α-quartz SiO2, As_Si, charge 0, spin 1/2, about C2 symmetry, nucleus: O with 1 Si at 1.62 Å and 1 As at 1.82 Å, 1.82 Å from the atom with the most spin, mean of 2 alike; r²SCAN on HSE06 geometries (remark: this charge is never the stable one; in a test radical the isotropic part was over 25% off the all-electron value); ¹⁷O isotropic hyperfine coupling constant: -138 MHz; oxygen-17 anisotropic hyperfine constant b, defined by A∥ = a + 2b: -40.4 MHz
amorphous form of InGaZnO4, O atom (bonded to 1 In and 2 Ga; 2.55 Å from the defect) at interstitial H (charge -1; as H on metal; nearest metals Ga at 1.6 Å, Zn at 1.8 Å, Ga at 2.9 Å, In at 3.0 Å and Ga at 3.2 Å); r2SCAN (remark: not checked against measurements; a learned potential made the glass; usually not the lowest form at this charge; without the cell's charged background, about 0.2 eV higher per unit of positive charge; with the core hole its sign may differ); initial-state chemical shift of the O 1s binding energy from its mean in the defect-free film: -0.16 eV; initial-state O 1s core-level binding energy shift relative to the same atom in the defect-free structure: -0.05 eV